{"formula": "amorphous In-Ga-Zn oxide (In:Ga:Zn = 1:4:1)", "case": "O atom (neighbours Ga at 1.81 Å (which has 3 O), Ga at 1.93 Å (5 O), Zn at 2.07 Å (5 O), Ga at 2.28 Å (5 O); 3.01 Å from the defect) at an O vacancy (charge +1; the missing O was bonded to 2 Ga and 1 Zn; nearest metals Ga at 1.8 Å, Ga at 1.9 Å, Zn at 2.2 Å, Zn at 3.6 Å and Zn at 3.7 Å)", "xc": "LAK on r²SCAN geometries", "remark": "a learned potential made the glass; this form is never the stable one in HSE06", "N_s↑ − N_s↓ in the atom's PAW sphere [electrons]": 0.003, "atomic p spin population (PAW sphere) [electrons]": 0.052}
{"formula": "amorphous Ga-Zn oxide (Ga:Zn = 5:1)", "case": "Zn atom (neighbours O at 1.92, 1.97, 2.03, 2.10 and 2.37 Å; nearest metal Zn at 3.00 Å; 4.25 Å from the defect) at an O vacancy holding two H (charge +1; as unbonded H and H on metal; the missing O was bonded to 3 Ga; nearest metals Ga at 1.7 Å, Ga at 2.1 Å, Ga at 2.5 Å, Ga at 3.0 Å and Ga at 3.4 Å)", "xc": "DFT (r2SCAN)", "remark": "a learned potential made the glass; this form is never the stable one in HSE06", "N_s↑ − N_s↓ in the atom's PAW sphere [electrons]": 0.001, "atomic p spin population (PAW sphere) [electrons]": 0.001, "d component of the site-projected spin magnetisation (PAW sphere) [electrons]": 0.002}
{"formula": "amorphous multicomponent oxide with In, Ga and Zn cations in a mole ratio of 3:2:1", "case": "In atom (neighbours O at 2.04, 2.06, 2.11, 2.22 and 2.36 Å; nearest metal Ga at 3.17 Å; 2.56 Å from the defect) at an O vacancy (charge +1; the missing O was bonded to 1 In, 1 Ga and 1 Zn; nearest metals Ga at 1.9 Å, Zn at 2.5 Å, In at 2.6 Å, In at 3.1 Å and Ga at 3.4 Å)", "xc": "DFT (r2SCAN)", "remark": "a learned potential made the glass; it may ionize in a larger cell; this form is never the stable one in HSE06", "N_s↑ − N_s↓ in the atom's PAW sphere [electrons]": 0.004, "atomic p spin population (PAW sphere) [electrons]": 0.000, "d component of the site-projected spin magnetisation (PAW sphere) [electrons]": 0.000}
{"formula": "amorphous multicomponent oxide with In, Ga and Zn cations in a mole ratio of 1:3:2", "case": "Zn atom (neighbours O at 1.91, 1.93, 1.93 and 2.04 Å; nearest metal Zn at 2.90 Å; 3.13 Å from the defect) at interstitial H (charge 0; as H on metal; nearest metals Zn at 1.8 Å, Ga at 1.9 Å, Ga at 2.8 Å, Ga at 2.8 Å and Zn at 3.1 Å)", "xc": "HSE06 on r²SCAN geometries", "remark": "a learned potential made the glass; this form is never the stable one in HSE06", "N_s↑ − N_s↓ in the atom's PAW sphere [electrons]": -0.003, "atomic p spin population (PAW sphere) [electrons]": -0.003, "d component of the site-projected spin magnetisation (PAW sphere) [electrons]": 0.011}
{"formula": "amorphous InGaZnO4 of low density (5.24 g/cm³)", "case": "In atom (neighbours O at 2.11, 2.12, 2.14, 2.17 and 2.18 Å; nearest metal Zn at 3.02 Å; 3.35 Å from the defect) at interstitial H (charge 0; as H on metal; nearest metals Zn at 1.7 Å, Zn at 2.3 Å, Zn at 2.9 Å, Ga at 3.1 Å and In at 3.4 Å)", "xc": "DFT (r2SCAN)", "remark": "a learned potential made the glass; this form is never the stable one in HSE06", "N_s↑ − N_s↓ in the atom's PAW sphere [electrons]": -0.001, "atomic p spin population (PAW sphere) [electrons]": -0.001, "d component of the site-projected spin magnetisation (PAW sphere) [electrons]": 0.000}
{"formula": "a-InZnO (In:Zn = 1:3)", "case": "O atom (neighbours Zn at 1.93 Å (which has 3 O), Zn at 2.02 Å (4 O), Zn at 2.05 Å (4 O), In at 2.09 Å (5 O); 2.41 Å from the defect) at interstitial H (charge 0; as H on metal; nearest metals Zn at 1.7 Å, Zn at 1.8 Å, Zn at 2.5 Å, Zn at 2.8 Å and Zn at 2.8 Å)", "xc": "DFT (r2SCAN)", "remark": "a learned potential made the glass; the structure isn't a minimum in HSE06; this form is never the stable one in HSE06", "N_s↑ − N_s↓ in the atom's PAW sphere [electrons]": 0.002, "atomic p spin population (PAW sphere) [electrons]": 0.066}
{"formula": "glassy Ga2O3", "case": "O atom (neighbours Ga at 1.85 Å (which has 4 O), Ga at 1.87 Å (4 O), Ga at 1.98 Å (3 O); 2.47 Å from the defect) at an O vacancy (charge +1; the missing O was bonded to 3 Ga; nearest metals Ga at 1.6 Å, Ga at 2.8 Å, Ga at 2.9 Å, Ga at 3.2 Å and Ga at 3.3 Å)", "xc": "HSE06 on r²SCAN geometries", "remark": "a learned potential made the glass; this form is never the stable one in HSE06", "N_s↑ − N_s↓ in the atom's PAW sphere [electrons]": 0.015, "atomic p spin population (PAW sphere) [electrons]": 0.057}
{"formula": "a-GaZnO (Ga:Zn = 1:2)", "case": "Zn atom (neighbours O at 1.93, 1.94, 1.96 and 1.97 Å; nearest metal Zn at 2.78 Å; 4.0 Å from the defect) at an O vacancy (charge +1; the missing O was bonded to 1 Ga and 3 Zn; nearest metals Zn at 2.0 Å, Zn at 2.1 Å, Zn at 2.3 Å, Zn at 3.0 Å and Ga at 3.0 Å)", "xc": "HSE06 on r²SCAN geometries", "remark": "a learned potential made the glass; this form is never the stable one in HSE06", "N_s↑ − N_s↓ in the atom's PAW sphere [electrons]": -0.002, "atomic p spin population (PAW sphere) [electrons]": -0.002, "d component of the site-projected spin magnetisation (PAW sphere) [electrons]": 0.002}
{"formula": "a-InZnO (In:Zn = 1:2)", "case": "O atom (neighbours Zn at 2.07 Å (which has 4 O), In at 2.09 Å (4 O), In at 2.13 Å (5 O), In at 2.64 Å (5 O); 2.39 Å from the defect) at an O vacancy (charge +1; the missing O was bonded to 2 In and 1 Zn; nearest metals Zn at 1.7 Å, In at 1.8 Å, In at 2.3 Å, In at 3.3 Å and Zn at 3.6 Å)", "xc": "HSE06 on r²SCAN geometries", "remark": "a learned potential made the glass; this form is never the stable one in HSE06", "N_s↑ − N_s↓ in the atom's PAW sphere [electrons]": 0.005, "atomic p spin population (PAW sphere) [electrons]": 0.046}
{"formula": "a-GaZnO (Ga:Zn = 1:1)", "case": "O atom (neighbours Ga at 1.82 Å (which has 4 O), Ga at 1.83 Å (3 O), Zn at 2.19 Å (4 O); 1.87 Å from the defect) at an O vacancy holding one H (charge 0; as H on metal; the missing O was bonded to 1 Ga and 2 Zn; nearest metals Zn at 1.5 Å, Zn at 2.1 Å, Ga at 2.7 Å, Ga at 3.0 Å and Ga at 3.4 Å)", "xc": "DFT (r2SCAN)", "remark": "a learned potential made the glass; this form is never the stable one in HSE06", "N_s↑ − N_s↓ in the atom's PAW sphere [electrons]": 0.005, "atomic p spin population (PAW sphere) [electrons]": 0.064}
{"formula": "a-InGaO (In:Ga = 1:5)", "case": "Ga atom (neighbours O at 1.88, 1.89, 1.90, 1.95 and 2.01 Å; nearest metal Ga at 2.83 Å; 4.64 Å from the defect) at interstitial H (charge 0; as a hydroxyl; nearest metals Ga at 2.1 Å, Ga at 2.4 Å, In at 2.7 Å, Ga at 2.7 Å and Ga at 3.3 Å)", "xc": "LAK on r²SCAN geometries", "remark": "a learned potential made the glass; this form is never the stable one in HSE06", "N_s↑ − N_s↓ in the atom's PAW sphere [electrons]": 0.005, "atomic p spin population (PAW sphere) [electrons]": 0.004, "d component of the site-projected spin magnetisation (PAW sphere) [electrons]": 0.002}
{"formula": "a-InGaO (In:Ga = 1:1)", "case": "H atom (no metal; nearest O at 2.08 and 2.45 Å; H at 0.760 Å) at an O vacancy holding two H (charge +1; as H2; the missing O was bonded to 1 In and 2 Ga; nearest metals Ga at 1.8 Å, In at 2.1 Å, Ga at 3.0 Å, Ga at 3.0 Å and Ga at 3.2 Å)", "xc": "HSE06 on r²SCAN geometries", "remark": "a learned potential made the glass; it may ionize in a larger cell; this form is never the stable one in HSE06", "N_s↑ − N_s↓ in the atom's PAW sphere [electrons]": 0.018}
{"formula": "amorphous multicomponent oxide with In, Ga and Zn cations in a mole ratio of 2:1:3", "case": "In atom (neighbours O at 2.08, 2.14, 2.19, 2.21, 2.31 and 2.41 Å; nearest metal Zn at 2.99 Å; 4.99 Å from the defect) at an O vacancy (charge +1; the missing O was bonded to 2 In, 1 Ga and 1 Zn; nearest metals In at 1.9 Å, Zn at 2.2 Å, Ga at 2.3 Å, In at 2.8 Å and Zn at 3.7 Å)", "xc": "LAK on r²SCAN geometries", "remark": "a learned potential made the glass; this form is never the stable one in HSE06", "N_s↑ − N_s↓ in the atom's PAW sphere [electrons]": 0.005, "atomic p spin population (PAW sphere) [electrons]": 0.003, "d component of the site-projected spin magnetisation (PAW sphere) [electrons]": 0.001}
{"formula": "amorphous In-Ga-Zn oxide (In:Ga:Zn = 5:1:6)", "case": "Zn atom (neighbours O at 1.99, 1.99, 2.07, 2.14 and 2.31 Å; H at 1.80 Å; nearest metal Zn at 2.50 Å; 1.8 Å from the defect) at interstitial H (charge 0; as H on metal; nearest metals Zn at 1.8 Å, Zn at 1.8 Å, Zn at 1.8 Å, In at 2.9 Å and Zn at 3.3 Å)", "xc": "DFT (r2SCAN)", "remark": "a learned potential made the glass; the structure isn't a minimum in HSE06; this form is never the stable one in HSE06", "N_s↑ − N_s↓ in the atom's PAW sphere [electrons]": -0.007, "atomic p spin population (PAW sphere) [electrons]": -0.006, "d component of the site-projected spin magnetisation (PAW sphere) [electrons]": 0.049}